Computed values

Compound & Symmetry & System & Method & Result \\
\hline
Na2Zn2SbAs & P-4m2 & - & HSE06 & calculated smallest direct gap 0.537 eV; directionally averaged hole effective mass (harmonic mean) 0.106 m_0 \\
Cd5S4Se & R3m & +1% biaxial strain in the (0001) plane & PBEsol & directionally averaged hole effective mass (harmonic mean) 0.288 m_0; E$_{strained}$ − E$_{unstrained}$ 1.267 meV per atom; average in-plane stress (σ$_{xx}$ + σ$_{yy}$)/2 (tensile > 0) 0.959 GPa \\
hexagonal chromium nickel gallium carbide Cr$_{4}$NiGaC$_{2}$ & P$\bar{6}$m2, no. 187 & - & r2SCAN & heat of formation 0.11 eV atom⁻¹ \\
Ba2SnI6 & R-3m & - & r2SCAN+rVV10 & m$_{e}$* 0.48 m_0 \\